Calculated properties

With r2SCAN+D3(BJ), we obtain for Cu2VSe3S [Cm] a S–neighbour distance averaged over the 3 closest atoms of 2.216 Å and a Se–neighbour distance averaged over the 3 closest atoms of 2.355 Å.

Calculations on HgSb2S2Cl2 [C2/m] with DFT (PBEsol) yield a S–neighbour distance averaged over the 3 closest atoms of 2.604 Å.

With r2SCAN+D3(BJ), we obtain for WSeS [Cm] a S–neighbour distance averaged over the 3 closest atoms of 2.404 Å and a Se–neighbour distance averaged over the 3 closest atoms of 2.532 Å.

Calculations on Sn3Se4S2 [Cm] with r2SCAN+D3(BJ) yield a S–neighbour distance averaged over the 3 closest atoms of 2.600 Å and a Se–neighbour distance averaged over the 3 closest atoms of 2.698 Å.

Calculations on Hf2TiSnTe2S6 [Pm] with r2SCAN+D3(BJ) yield a S–neighbour distance averaged over the 3 closest atoms of 2.527 Å and a Te–neighbour distance averaged over the 3 closest atoms of 2.865 Å.

Calculations on Cu2VSeS3 [Cm] with r2SCAN+D3(BJ) yield a S–neighbour distance averaged over the 3 closest atoms of 2.225 Å and a Se–neighbour distance averaged over the 3 closest atoms of 2.363 Å.

With r2SCAN+D3(BJ), we obtain for Hf2TiSnTe6S2 [P2/m] a S–neighbour distance averaged over the 3 closest atoms of 2.492 Å and a Te–neighbour distance averaged over the 3 closest atoms of 2.889 Å.

With r2SCAN meta-GGA, we obtain for BaCu2InSe3S [Cm] a S–neighbour distance averaged over the 3 closest atoms of 2.426 Å and a Se–neighbour distance averaged over the 3 closest atoms of 2.551 Å.

With HSE06+D3, we obtain for Hf2PtSe4S2 [Cm] a S–neighbour distance averaged over the 3 closest atoms of 2.510 Å.

With HSE06 hybrid DFT, we obtain for Rb4Cd4O2Se3S [P1] a S–neighbour distance averaged over the 3 closest atoms of 2.612 Å.

Calculations on Hf2Pt4Se8TeS3 [P1] with rev-vdW-DF2 yield a S–neighbour distance averaged over the 3 closest atoms of 2.458 Å.

With DFT (PBEsol), we obtain for Sn3Ge3S4Te2 [Cm] a S–neighbour distance averaged over the 3 closest atoms of 2.626 Å.